With ωB97M-V/SMD//B3LYP-D4 with no outer waters, we obtain for the aqueous species Hg(NH₃)₄²⁺ (tetrahedral configuration, multiplicity 1) a Hg–NH3 Wiberg bond index of 0.21.